Computed values

compound, case, functional, remark, energy change on moving the solute from its most stable site in bulk Mo to this site (negative if bound) [eV]
O_i at the bcc Mo Σ33 (-2 -13 5)/(-3 -3 2) asymmetric boundary (33.6°), "site no. 47 of 90 in order of increasing energy from a machine-learning potential, 0.72 solutes per nm²", RPBE, not checked against measurements, -0.97